Within HISS, a H–Zn defect pair (Hᵢ–Zn_Al) in α-Al₂O₃ (space group R3̄c, rhombohedral) (overall spin moment 0 μB when the defect charge is 0, 1 μB when it is -1, metastable arrangement when it is -1) (remark: one charge is never the lowest (negative U); one vibration describes it poorly; from an extrapolated curve; such values missed their lab check) is found to have a S (q = -1, from the q = 0 geometry) of 76. Within HSE06, a vacancy–N defect pair (V_O–N_O) in beta-Ga₂O₃ (O sites with 3 Ga ligands, mean bond length 1.91 Å, and 4 Ga ligands, mean bond length 2.01 Å, net spin moment 0 μB when the charge is +1 and 1 μB when it is 0, metastable geometry at charge +1) (remark: one charge is never the lowest (negative U); one vibration describes it poorly; from an extrapolated curve; such values missed their lab check) is found to have a S (q = 0, from the q = +1 geometry) of 100.